First-principles data

With DFT (r2SCAN), we obtain for ScW4Mo5 (P4/mmm) a width of hyperbolic range of 0.00 eV and a mean interband ε2 from 800 to 2500 nm of 75. Calculations on tetragonal Sr<sub>2</sub>NiRh<sub>3</sub>Sn<sub>4</sub> (P-4m2) with DFT (r2SCAN) yield a width of hyperbolic range of 0.00 eV and a mean interband ε2 from 800 to 2500 nm of 37. Calculations on rhombohedral Fe<sub>4</sub>NiGe<sub>2</sub> (R-3m) with DFT (r2SCAN) yield a width of hyperbolic range of 0.00 eV and a mean interband ε2 from 800 to 2500 nm of 27. Calculations on hexagonal YPbH (P-6m2) with DFT (r2SCAN) yield a width of hyperbolic range of 0.54 eV and a mean interband ε2 from 800 to 2500 nm of 3.2. Calculations on tetragonal AuPb<sub>3</sub> (I-42m) with DFT (r2SCAN) yield a width of hyperbolic range of 0.00 eV and a mean interband ε2 from 800 to 2500 nm of 84. With r2SCAN+rVV10, we obtain for rhombohedral YScSbSe (R3m) a width of hyperbolic range of 0.06 eV and a mean interband ε2 from 800 to 2500 nm of 14. Calculations on monoclinic Zn<sub>2</sub>Ga<sub>3</sub>Al<sub>4</sub> (C2/m) with DFT (r2SCAN) yield a width of hyperbolic range of 0.00 eV and a mean interband ε2 from 800 to 2500 nm of 67. With DFT (r2SCAN), we obtain for orthorhombic Zr<sub>5</sub>Co<sub>2</sub>Au<sub>2</sub> (Cmce) a width of hyperbolic range of 0.00 eV and a mean interband ε2 from 800 to 2500 nm of 47. Calculations on tetragonal La<sub>3</sub>MgIn<sub>12</sub> (P4/mmm) with DFT (r2SCAN) yield a width of hyperbolic range of 0.00 eV and a mean interband ε2 from 800 to 2500 nm of 66. With DFT (r2SCAN), we obtain for orthorhombic Mg<sub>8</sub>RuPd<sub>2</sub> (Immm) a width of hyperbolic range of 0.00 eV and a mean interband ε2 from 800 to 2500 nm of 30. Calculations on Au3GeSb2 (I4/mmm) with DFT (r2SCAN) yield a width of hyperbolic range of 0.00 eV and a mean interband ε2 from 800 to 2500 nm of 61. With DFT (r2SCAN), we obtain for Sc5Mg2Cu2In (P4/mbm) a width of hyperbolic range of 0.00 eV and a mean interband ε2 from 800 to 2500 nm of 29.